| Formula | Case | Theory | Remark | Result |
|---|---|---|---|---|
| low-density amorphous InGaZnO₄ (5.53 g/cm³) | O atom (bonded to 2 In and 1 Ga; 3.95 Å from the defect) at an O vacancy (charge 0; the missing O was bonded to 3 In and 1 Zn; nearest metals In at 1.7 Å, Zn at 2.0 Å, In at 2.5 Å, In at 2.9 Å and In at 2.9 Å) | r²SCAN | not checked against measurements; a learned potential made the glass; with the core hole its sign may differ | initial-state O 1s core-level binding energy shift relative to the O average in the defect-free film 0.07 eV; O 1s binding energy shift without final-state effects, relative to the same atom in the absence of the defect -0.20 eV |
| a-InGaZnO (In:Ga:Zn = 3:1:2) | O atom (neighbours Zn at 1.91 Å (which has 4 O), In at 2.03 Å (4 O), In at 2.12 Å (5 O)), quenched sample no. 3, free of defects | r²SCAN | not checked against measurements; a learned potential made the glass | initial-state O 1s core-level binding energy shift relative to the O average in the defect-free film 0.04 eV |
| a-InGaZnO (In:Ga:Zn = 2:1:1) | O atom (bonded to 3 In and 1 Zn; 3.27 Å from the defect) at an O vacancy holding one H (charge +1; as H on metal; the missing O was bonded to 2 In and 1 Ga; nearest metals In at 2.1 Å, In at 2.1 Å, Ga at 2.8 Å, Zn at 3.7 Å and Ga at 3.9 Å) | r²SCAN | not checked against measurements; a learned potential made the glass; includes a lasting rearrangement of the glass; without the cell's charged background, about 0.2 eV higher per unit of positive charge; with the core hole its sign may differ | initial-state O 1s core-level binding energy shift relative to the O average in the defect-free film 0.23 eV; O 1s binding energy shift without final-state effects, relative to the same atom in the absence of the defect -0.02 eV |
| a-InGaZnO (In:Ga:Zn = 4:1:1) | O atom (bonded to 1 In and 3 Zn; 3.78 Å from the defect) at interstitial H (charge +1; as a hydroxyl; nearest metals Zn at 2.2 Å, Zn at 2.3 Å, In at 2.7 Å, In at 2.7 Å and In at 2.8 Å) | r²SCAN | not checked against measurements; a learned potential made the glass; includes a lasting rearrangement of the glass; without the cell's charged background, about 0.2 eV higher per unit of positive charge; with the core hole its sign may differ | initial-state O 1s core-level binding energy shift relative to the O average in the defect-free film -0.13 eV; O 1s binding energy shift without final-state effects, relative to the same atom in the absence of the defect 0.02 eV |
| amorphous In-Ga-Zn oxide (In:Ga:Zn = 5:1:6) | O atom (bonded to 2 In, 1 Ga and 1 Zn; 3.01 Å from the defect) at interstitial H (charge -1; as a hydroxyl; nearest metals In at 2.6 Å, In at 2.7 Å, In at 2.7 Å, Zn at 2.8 Å and Ga at 2.9 Å) | r²SCAN | not checked against measurements; a learned potential made the glass; metals trap two of the electrons, and in HSE06 such forms are almost never as stable as charge +1; includes a lasting rearrangement of the glass; without the cell's charged background, about 0.2 eV higher per unit of positive charge; with the core hole its sign may differ | initial-state O 1s core-level binding energy shift relative to the O average in the defect-free film 0.20 eV; O 1s binding energy shift without final-state effects, relative to the same atom in the absence of the defect 0.07 eV |
| a-InGaZnO (In:Ga:Zn = 1:3:6) | O atom (bonded to 2 Ga and 1 Zn; 3.01 Å from the defect) at an O vacancy holding two H (charge +2; as one H on metal and a hydroxyl; the missing O was bonded to 1 Ga and 3 Zn; nearest metals Ga at 1.8 Å, Zn at 2.1 Å, Zn at 2.3 Å, Zn at 2.8 Å and Zn at 3.3 Å) | r²SCAN | not checked against measurements; a learned potential made the glass; the structure isn't a minimum in HSE06; without the cell's charged background, about 0.2 eV higher per unit of positive charge; with the core hole its sign may differ | initial-state O 1s core-level binding energy shift relative to the O average in the defect-free film 0.39 eV; O 1s binding energy shift without final-state effects, relative to the same atom in the absence of the defect 0.10 eV |
| a-InGaZnO (In:Ga:Zn = 1:2:1) | O atom (bonded to 3 Ga; 3.26 Å from the defect) at an O vacancy (charge 0; the missing O was bonded to 2 Ga and 1 Zn; nearest metals Zn at 1.6 Å, Ga at 1.6 Å, Ga at 1.6 Å, Ga at 3.1 Å and Ga at 3.3 Å) | r²SCAN | not checked against measurements; a learned potential made the glass; with the core hole its sign may differ | initial-state O 1s core-level binding energy shift relative to the O average in the defect-free film -0.24 eV; O 1s binding energy shift without final-state effects, relative to the same atom in the absence of the defect 0.00 eV |
| a-InGaZnO (In:Ga:Zn = 1:3:2) | O atom (bonded to 1 In, 1 Ga and 1 Zn; to 2 In, 1 Ga and 1 Zn without the defect; 1.43 Å from the defect) at interstitial H (charge -1; as a hydroxyl; nearest metals Ga at 2.4 Å, Ga at 2.4 Å, In at 2.6 Å, In at 2.6 Å and Ga at 3.0 Å) | r²SCAN | not checked against measurements; a learned potential made the glass; it may ionize in a larger cell; metals trap two of the electrons, and in HSE06 such forms are almost never as stable as charge +1; without the cell's charged background, about 0.2 eV higher per unit of positive charge; with the core hole its sign may differ | initial-state O 1s core-level binding energy shift relative to the O average in the defect-free film 0.30 eV; O 1s binding energy shift without final-state effects, relative to the same atom in the absence of the defect -0.08 eV |
| amorphous In-Zn mixed oxide with a molar In-to-Zn ratio of 1:1 | O atom (bonded to 2 In and 2 Zn; 2.47 Å from the defect) (the higher in shift of 2 such) at interstitial H (charge -1; as H on metal; nearest metals Zn at 1.7 Å, Zn at 1.8 Å, In at 2.8 Å, Zn at 2.9 Å and Zn at 3.1 Å) | r²SCAN | not checked against measurements; a learned potential made the glass; usually not the lowest form at this charge; without the cell's charged background, about 0.2 eV higher per unit of positive charge; with the core hole its sign may differ | initial-state O 1s core-level binding energy shift relative to the O average in the defect-free film -0.18 eV; O 1s binding energy shift without final-state effects, relative to the same atom in the absence of the defect -0.29 eV |
| a-InGaZnO (In:Ga:Zn = 2:1:2) | O atom (bonded to 2 In and 2 Zn; 3.49 Å from the defect) at an O vacancy holding one H (charge +1; as H on metal; the missing O was bonded to 3 In and 1 Zn; nearest metals Zn at 1.8 Å, In at 2.2 Å, In at 2.4 Å, In at 2.6 Å and In at 3.2 Å) | r²SCAN | not checked against measurements; a learned potential made the glass; without the cell's charged background, about 0.2 eV higher per unit of positive charge; with the core hole its sign may differ | initial-state O 1s core-level binding energy shift relative to the O average in the defect-free film -0.04 eV; O 1s binding energy shift without final-state effects, relative to the same atom in the absence of the defect 0.03 eV |